DFT results

compound & system & functional & density of states within about 0.4 eV of the Fermi level [states/eV per atom] \\
\hline
fluorite-type PtSn$_{2}$ & substitutional Be impurity at the Pt site, 1 out of 8 & HSEsol & 0.295 \\